Simulation summary

PbZrO3 (Pbam), Sc on Zr's site / r2SCAN, against HSE06's band edges / defect's deepest level, from the nearer band edge 0.37 eV / defect's acceptor level, above the valence-band top 0.37 eV / defect's classical barrier to capture 1.88 eV / peak energy of the acceptor's emission 2.59 eV
Ba3Ti2O7 (I4/mmm) / DFT-HSE06 / complexity factor of the electrons in HSE06 3.3 / electron mass in HSE06, in the lightest direction 0.44 mₑ / least vertical distance from the electrons' band to the next, near its edge, in HSE06 0.06 eV / assured complexity factor of the electrons in HSE06 3.3 / assured density-of-states mass of the electrons in HSE06 1.47 mₑ / least vertical distance from the electrons' band to the next, near its edge, in HSE06, up to 5 eV 0.06 eV
Y2Mo3Si4 (P21/c) / DFT (LDA) / volume 16.1 Å³ per atom
Ga15Mo8SbO48 (Fmm2), (100) slab / DFT-r2SCAN / surface energy 0.71 J/m²
Zr3Co8Cu (R3m) / DFT-r2SCAN / formation energy -0.17 eV per atom
orthorhombic BaCO3 (Pnma), (101) slab / DFT-r2SCAN / ionization potential 5.19 eV
LiZr2N3 (Immm) / DFT-r2SCAN / energy of the cheapest swap of two unlike atoms 1.47 eV
Sc4BiS2 (Pnma) / r2SCAN+rVV10 / shear modulus 47 GPa / Young's modulus 120 GPa
Ta2AlC MAX phase, (10-10) slab / DFT-r2SCAN / work function 4.02 eV
Mn4FeGe3 (P-31m) / DFT-r2SCAN / formation energy -0.18 eV per atom
ZrTa2N (P4/nmm), (001) slab / DFT-r2SCAN / adsorption energy of O by r2SCAN -0.715 eV
NiNb2O6 (P-1) / r2SCAN+U / formation energy -2.57 eV per atom
CuV5O12 (C2) / DFT-r2SCAN / density 3.58 g/cm³ / energy above competing phases 19 meV/atom / cohesive energy 5.77 eV/atom
NiAs-type PtBi (P63/mmc) / r2SCAN+rVV10 / bulk modulus 125 GPa
kesterite-type Cu2ZnSiTe4 / DD-r2SCANH with spin-orbit coupling / excess of the least direct gap over the band gap by DD-r2SCANH 0.20 eV
MgBe2Te3 (Cc), start: r²SCAN / G₀W₀@r2SCAN / least direct gap by G0W0 from r2SCAN 3.70 eV / excess of the least direct gap over the band gap by G0W0 from r2SCAN 0.33 eV
MgCd2Te3 (Cc) / DFT-HSE06 / energy of the cheapest swap of two unlike atoms 0.00 eV
Cu6CdO8 (Fm-3m), (110) slab / DFT-r2SCAN / surface energy 0.86 J/m²
Sr2Ni9Sn (Cmmm), (111) slab / DFT-r2SCAN / surface energy 1.44 J/m²
Ca23Ge4AsO32 (P1) / DFT-HSE06 (remark: the magnetic order is undecided) / net magnetic moment 0.02 μB per atom
Sc2IrGa8 (P4/mmm) / DFT-r2SCAN / formation energy -0.54 eV per atom
YMnSi (P4/nmm) / r2SCAN+rVV10 / shear modulus 67 GPa / Young's modulus 160 GPa
Zn2SnGeAs4 (I-4), (100) slab / RPBE (remark: on (100), next to Ge and Zn) / barrier to splitting gaseous H2 in RPBE 0.369 eV / transition-state energy for splitting H2 in RPBE 0.37 eV
Zr2O(PO4)2 (Cmce) / r2SCAN+rVV10 / shear modulus 66 GPa / Young's modulus 174 GPa